Compound  Space group  Case  Method  Remark  Result
anti-CdI2-type W₂C  -  -0.8% biaxial strain in the (0001) plane  r2SCAN  -  mean atomic volume 12 Å^3/atom
Ga₄N₃P  P6̄m2  -  HSE06@PBE  -  calculated direct band gap 0.958 eV
YbSi  Cmcm  -  r2SCAN  -  near-Fermi-level density of states (DOS, window half-width ≈ 0.2 eV) 0.312 states/eV per atom
Sc₂GaN₃  P3̄m1  -  PBEsol  without LO-TO splitting  highest optical phonon frequency at Γ 647 cm-1